At the LDA on r2SCAN+rVV10 geometries level, a free-standing (001) film of 6 cation layers cut from polar orthorhombic (Pca21) HfO2 (polar axis c, 1×2 cell, with 2 × (OH⁻ added on the positive face and H⁺ added on the negative face), doped with 1 Nb for Hf and 1 N for O per 52 Å² cell, dopants in the middle layers) (remark: not checked against measurements) shows a solution energy (taking up monoclinic NbON and giving off monoclinic HfO2) of 0.580 eV per Nb.